Computed values

When PtSrBaGe (R3m) is calculated with r2SCAN meta-GGA, the N(E) within ~0.2 eV of EF is 0.625 states/eV per atom and the mean magnitude of the group velocity on the Fermi surface is 3.173 10⁵ m/s.
When a neutral Pd vacancy (next to 8 Pd and 4 Zn) in Zn2Pd8As (Immm) (33-atom cell) is calculated with r2SCAN meta-GGA, the N(E) within ~0.4 eV of EF is 0.394 states/eV per atom.
We ran r2SCAN meta-GGA on PbSnCdBeAs4 (I-4) and found that its D_calc is 6.020 g/cm³, its mean nearest-neighbour distance is 2.421 Å, its cell parameter a is 5.977 Å, its c is 11.54 Å, its mean Sn–neighbor distance (4 nearest neighbors) is 2.632 Å and its mean Pb–neighbor distance (4 nearest neighbors) is 2.726 Å.
When the (1 0 0) facet of Ga2InPtLa (P4/nmm) (6.6 Å film) is calculated with DFT (PBEsol), the N(E) within ~0.2 eV of EF is 0.549 states/eV per atom.
When neutral antisite B on the Zn sublattice in ZnB2CrO6 (R-3) (40-atom cell) is calculated with HSEsol, the net magnetic moment of the simulation cell (spin only) is 9 Bohr magnetons and the max. atomic spin moment ms is 2.555 Bohr magnetons.
We ran HSE06 hybrid DFT on the (0 0 1) facet of ZrCu2SSeTe (C2/m) (7.0 Å film) and found that its surface energy γ is 0.31 J/m².
When an I dopant on a Se site (site 2 of 2) in ZrSe2 (zirconium(IV) selenide) (P63/mmc) (1 in 24) is calculated with rVV10, the N(E) within ~0.4 eV of EF is 0.381 states/eV per atom.
When Bi3Rh4PS4 (R3) is calculated with SCAN+rVV10 (remark: doubtful: it includes the strain energy of another functional's geometry), the mixing energy relative to RhBiS and RhPS in the P213 structure is 71.86 meV per atom.
We ran r2SCAN meta-GGA on a Ga dopant on a Hg site in HgCd3S4 (P-43m) (1 in 4) (remark: doubtful) and found that its substitutional energy is -0.53 eV.
When a Zr dopant on a Ca site in NiMgCaGe2 (I-4m2) (1 in 5) is calculated with WC (remark: doubtful: it includes the strain energy of another functional's geometry), the substitutional energy is 0.36 eV.
When a C dopant on a B site in Pt3B2 (R-3c) (1 in 16) is calculated with DFT (PBEsol), the N(E) within ~0.4 eV of EF is 0.169 states/eV per atom.
We ran TM on the (1 0 0) facet of MoNbN (P4/nmm) (7.7 Å film) and found that its N(E) within ~0.2 eV of EF is 0.679 states/eV per atom.
When B1 lead monoselenide is calculated with HSE06 hybrid DFT, the theoretical largest eigenvalue gap in the neighborhood of the Fermi level is 0.808 eV and the theoretical electronic gap between occupied and empty levels is 0.808 eV. In the lab, it shows a band gap of 0.26 eV (halite, 298 K).
We ran TASK on a Pb dopant on a Si site in CdI2-type silicon(IV) sulfide (1 in 9) and found that its theoretical largest eigenvalue gap in the neighborhood of the Fermi level is 1.090 eV and its theoretical electronic gap between occupied and empty levels is 1.090 eV.
We ran HISS on a neutral P vacancy (site 1 of 4) in Ga3In5P4As4 (R3m) (48-atom cell) and found that its theoretical largest eigenvalue gap in the neighborhood of the Fermi level is 0.367 eV, its theoretical electronic gap between occupied and empty levels is 0.000 eV and its max. atomic spin moment ms is 0.100 Bohr magnetons.
When BiI2Br (P1) is calculated with r2SCAN+D3(BJ), the D_calc is 5.462 g/cm³, the mean nearest-neighbour distance is 2.976 Å, the cell parameter a is 7.415 Å, the b is 7.452 Å, the c is 8.061 Å and the mean Br–neighbor distance (2 nearest neighbors) is 2.905 Å.